Computed values

We ran r²SCAN on tetragonal FeNi3Pd12 (P4/mmm, no. 123) and found that its Bader volume averaged over Fe sites is 10.6 Å3, its Bader volume averaged over Ni sites is 11.2 Å3 and its Bader volume averaged over Pd sites is 15.1 Å3.